Within r2SCAN, Pd3AuB (space group Pm-3m) is found to have a colour CIELAB (L*) of 84, a colour CIELAB (a*) of -1, a colour CIELAB (b*) of 7 and a colour CIELAB (C*) of 7. Within r2SCAN, Sc2Pd5Zn (space group Pbam, #55) is found to have a colour CIELAB (L*) of 82, a colour CIELAB (a*) of -3, a colour CIELAB (b*) of -1 and a colour CIELAB (C*) of 3. Sn4TeSe3 (space group Pm) was studied in r²SCAN+rVV10, where its colour CIELAB (L*) equals 84, its colour CIELAB (a*) equals -1, its colour CIELAB (b*) equals 2 and its colour CIELAB (C*) equals 2. Y3Rh8In (space group R3m, #160) was studied in r2SCAN, where its colour CIELAB (L*) equals 86, its colour CIELAB (a*) equals 0.00, its colour CIELAB (b*) equals 8 and its colour CIELAB (C*) equals 8.